DFT results

According to GLLB-SC, NaNbS6 (Cc) has a calculated ΔEg (smallest vertical gap minus band gap, GLLB-SC) of 0.09 eV.

At the GLLB-SC level, CuCdGaS3 (Cm) shows a calculated ΔEg (smallest vertical gap minus band gap, GLLB-SC) of 0.00 eV.

According to GLLB-SC, TiGeO3 (R-3, rhombohedral) has a calculated ΔEg (smallest vertical gap minus band gap, GLLB-SC) of 0.46 eV.